Computed values

Crystal; Case; Functional; Remark; Negative of the energy of occupied level 1 relative to vacuum, counted from the highest, degenerate levels grouped [eV]; Negative of the energy of occupied level 2 relative to vacuum, counted from the highest, degenerate levels grouped [eV]; Negative of the energy of occupied level 3 relative to vacuum, counted from the highest, degenerate levels grouped [eV]; Negative of the energy of occupied level 4 relative to vacuum, counted from the highest, degenerate levels grouped [eV]; Negative of the energy of occupied level 5 relative to vacuum, counted from the highest, degenerate levels grouped [eV]; Negative of the energy of occupied level 6 relative to vacuum, counted from the highest, degenerate levels grouped [eV]
gaseous TaCl4(NiPr2); name: tetrachloro(diisopropylamido)tantalum; G0W0@ωB97X-D3(BJ)//ωB97X-D3(BJ); not checked against measurements; 9.5; 10.4; 11.0; 11.5; 11.8; 12.3